r2SCAN run on Ru2Ge3 (P-3m1) (remark: doubtful: it includes the strain energy of another functional's geometry) finished: ΔEf = -0.1 eV atom⁻¹
r²SCAN+D3(BJ) run on epsilon-Cu3Sn (Pmmn) (remark: doubtful: it includes the strain energy of another functional's geometry) finished: ΔEf = 0.0 eV atom⁻¹ [experiment: formation enthalpy = -32.8 kJ/mol (orthorhombic Cu3Ti type)]
PBE run on ordered Mg0.5Zn0.5F2 (I4_1/amd) finished: ΔEf = -2.8 eV atom⁻¹
rev-vdW-DF2 run on Zr2CaPbO6 (P4/mmm) (remark: doubtful: it includes the strain energy of another functional's geometry) finished: ΔEf = -3.0 eV atom⁻¹
PBE run on FeLi6Cl8 (Fm-3m) finished: ΔEf = -1.6 eV atom⁻¹
MACE-MPA-0 (machine-learned potential) run on titanium orthosilicate (Pmc2_1) finished: ΔEf = -3.1 eV atom⁻¹
PET-OMat-S (machine-learned potential) run on Ni3Co3FeMn (P-4m2) finished: ΔEf = 0.0 eV atom⁻¹
PBEsol run on WMoO6 (Cmcm), Cmcm order with 67% unlike pairs finished: ΔEf = -2.1 eV atom⁻¹
rev-vdW-DF2 run on Sn2LiB4 (Amm2) finished: ΔEf = 0.4 eV atom⁻¹
PBE run on NiCoRuGe6 (C2/m) finished: ΔEf = -0.1 eV atom⁻¹
PBE run on L21 InAg2Sc finished: ΔEf = -0.3 eV atom⁻¹
LDA run on Ge2ZrNbO6 (Pmm2) (remark: doubtful: it includes the strain energy of another functional's geometry) finished: ΔEf = -2.4 eV atom⁻¹